Simulation summary

We ran optB88-vdW//rev-vdW-DF2 on the reaction Ni(Me-amd)2* → Ni(Me-amd)* + Me-amd* on Ni/Si-terminated NiSi(111) precovered with 5.2 Cl per nm² (1.54 nm² cell, Me-amd: N,N'-dimethylacetamidinate) (remark: the same calculation in rev-vdW-DF2 missed its lab check on clean surfaces' barriers; the layer rearranges into a higher form than its reference, and a lower one may exist; the saddle has no imaginary mode on a rigid slab; the surface itself rearranges; the search may have missed a lower arrangement of the layer) and found that its activation barrier from the adsorbed reactant is 0.05 eV.
We ran r2SCAN+rVV10//rev-vdW-DF2 on the reaction Hf(CH3NCH2)(N(CH3)2)3* → Hf(N(CH3)2)3* + CH3NCH2* on Si-terminated HfSi(210) (axes b < c < a) (remark: the same calculation in rev-vdW-DF2 missed its lab check) and found that its activation barrier from the adsorbed reactant is 0.84 eV.
We ran optB88-vdW//rev-vdW-DF2 on the Mo(acac)3* → Mo(CH3C(O)CC(CH3)O)(acac)2* + H* step on molybdenum (110) bearing 9.1 adsorbed O atoms per nm² (1.75 nm² cell, acac: acetylacetonate) (remark: the same calculation in rev-vdW-DF2 missed its lab check on clean surfaces' barriers; the barrier may be too high, as the path starts above the reactants' lowest state) and found that its activation barrier from the adsorbed reactant is 1.19 eV, its energy of the transition state relative to the gas-phase reactant is -3.38 eV and its energy of the transition state less that on the clean surface, both relative to the gas is 2.47 eV.
We ran optB88-vdW//rev-vdW-DF2 on the reaction CH* → C* + H* on Ni-terminated δ-Ni2Si(100) (axes b < a < c) precovered with 13.4 Si per nm² (slab cell with a surface area of 1.05 nm²) (remark: the same calculation in rev-vdW-DF2 missed its lab check on clean surfaces' barriers) and found that its activation barrier from the adsorbed reactant is 1.93 eV and its energy of the transition state less that on the clean surface, both relative to the gas is -0.18 eV.
When the decomposition of SiH3CH3* to CH3* + SiH3* on amidinate-covered Co/Si-terminated CoSi(100) at 1.3 iPr-amd/nm² (1.56 nm² cell, iPr-amd: N,N'-diisopropylacetamidinate) is calculated with RPBE//rev-vdW-DF2 (remark: it may split as it lands; the barrier may be too high, as the path starts above the reactants' lowest state), the activation barrier from the adsorbed reactant is 1.21 eV.
When the reaction Co(iPr-amd)2* → Co(iPr-amd)* + iPr-amd* on Co/Si-terminated CoSi2(110) (iPr-amd: N,N'-diisopropylacetamidinate) is calculated with optB88-vdW//rev-vdW-DF2 (remark: the same calculation in rev-vdW-DF2 missed its lab check; the surface itself rearranges; DFT didn't follow the whole path; further bonds break past the saddle), the activation barrier from the adsorbed reactant is 0.47 eV and the energy of the transition state relative to the gas-phase reactant is -2.41 eV.
When the reaction Rh(CH2CHCH2)(CO)2* → Rh(CH2CCH2)(CO)2* + H* on Si-terminated MnP-type RhSi(011) (axes b < a < c) precovered with 12.6 Si per nm² (1.58 nm² cell) is calculated with rev-vdW-DF2 (remark: this method missed its lab check on clean surfaces' barriers; an adsorbed state may be short-lived; the barrier may be too high, as the path starts above the reactants' lowest state; the search may have missed a lower arrangement of the layer), the activation barrier from the adsorbed reactant is 2.00 eV.
We ran optB88-vdW//rev-vdW-DF2 on the reaction AlH(CH3)2* → AlH(CH3)* + CH3* on Al-terminated RuAl(100) precovered with 2.5 Me-amd per nm² (1.61 nm² cell, Me-amd: N,N'-dimethylacetamidinate) (remark: the same calculation in rev-vdW-DF2 missed its lab check on clean surfaces' barriers) and found that its activation barrier from the adsorbed reactant is 0.94 eV, its reverse activation barrier from the separately adsorbed products is 0.86 eV and its energy of the transition state relative to the gas-phase reactant is -0.84 eV.
We ran rev-vdW-DF2 on *CH3CC → *CH2CC + *H on NiAl(100) (Al-terminated) (remark: this method missed its lab check) and found that its activation barrier from the adsorbed reactant is 1.20 eV.
We ran r2SCAN+rVV10//rev-vdW-DF2 on CNH2* → CNH* + H*, Al/Cu-terminated θ-CuAl2(101) (remark: the same calculation in rev-vdW-DF2 missed its lab check) and found that its activation barrier from the adsorbed reactant is 1.10 eV.
We ran rev-vdW-DF2 on the elementary step MoO* → Mo* + O* on the Si-terminated Mo3Si(110) surface bearing 14.8 pre-adsorbed Si per nm² (slab cell with a surface area of 1.35 nm²) (remark: this method missed its lab check on clean surfaces' barriers; the surface itself rearranges; an adsorbed state may be short-lived; the layer has a lower arrangement that the search missed; the barrier may be too high, as the path starts above the reactants' lowest state; the saddle has no imaginary mode on a rigid slab; a lower path, on which other bonds change too, may exist) and found that its activation barrier from the adsorbed reactant is 0.70 eV.
When RuO4* dissociation to RuO3* + O* on the Ru/Si termination of CsCl-type RuSi(110), I-precovered at 4.1 nm⁻² (slab cell with a surface area of 0.97 nm²) is calculated with RPBE//rev-vdW-DF2 (remark: the surface itself rearranges; the layer rearranges into a higher form than its reference, and a lower one may exist; an earlier saddle may be higher; the top lies below the separated reactants or products), the activation barrier from the adsorbed reactant is -0.15 eV, the energy of the transition state relative to the gas-phase reactant is -1.62 eV and the energy of the transition state less that on the clean surface, both relative to the gas is 0.69 eV.